Calculations on AuInGeSe2S2 (C2) with mTASK yield a calculated band gap Eg of 1.85 eV. Calculations on Fe2Ge2La3 (Immm, orthorhombic) with PET-OMat-S (machine-learned potential) yield a compression modulus of 62 GPa. With PBEsol+DMFT, we obtain for MoTa2W4 (R-3m, rhombohedral) (-1.2% uniaxial strain along [0001]) a maximum long-time d-shell magnetic moment in the paramagnetic phase of 0.000 μ_B, a maximum short-time (τ = 0) d-shell moment of 1.709 μ_B and a quasiparticle mass renormalization of 1.011. With SevenNet-l3i5 (machine-learned potential), we obtain for Cu5Nb4V (P4/mmm, tetragonal) a Voigt–Reuss–Hill shear modulus of 45.35 GPa, an E_Hill of 124.3 GPa, an elastic modulus C11 of 197.7 GPa, an elastic modulus C12 of 135.3 GPa, an elastic modulus C13 of 146.5 GPa and an elastic modulus C33 of 196.6 GPa. Calculations on AsBa2Bi2Ca2PZn2 (Cm, monoclinic) with MACE-MPA-0+D3(BJ) (machine-learned potential) yield a Voigt–Reuss–Hill shear modulus of 24.87 GPa, an E_Hill of 62.71 GPa, an isotropic Poisson ratio (VRH) of 0.261, an aggregate compressional wave velocity VP of 3.615 km s⁻¹, a transverse sound velocity vt of the polycrystalline aggregate of 2.056 km s⁻¹ and a Debye temperature from elastic constants of 222.8 K. Calculations on La3NSi (Cmcm, orthorhombic) with MACE-MPA-0 (machine-learned potential) (remark: doubtful: it relaxed to a cell whose proportions differ from the given one's by over 8%) yield a Voigt–Reuss–Hill shear modulus of 25.14 GPa, an E_Hill of 65.59 GPa, an isotropic Poisson ratio (VRH) of 0.304, an aggregate compressional wave velocity VP of 3.800 km s⁻¹, a transverse sound velocity vt of the polycrystalline aggregate of 2.015 km s⁻¹ and a Debye temperature from elastic constants of 230.5 K. With vdW-DF2, we obtain for GeVW (P4/nmm, tetragonal) (remark: doubtful: it includes the strain energy of another functional's geometry) a formation energy from the elements of 0.29 eV/atom. Calculations on ZnSnSb2 (I-42d) (+2.4% uniaxial strain along [110]) with r2SCAN yield a unit-cell parameter a of 6.386 Å, a lattice constant c of 12.53 Å, a D_calc of 5.561 g/cm3, a ⟨dNN⟩ of 2.695 Å, a shortest Zn–neighbor distance in the first coordination shell of 2.648 Å and a maximum distance from Zn to its first-shell neighbors of 2.669 Å. When unstrained ZnSnSb2 (chalcopyrite, I-42d) is measured, a = 6.28, c = 12.56 Å and the density is 5.752 g/cm³ (X-ray).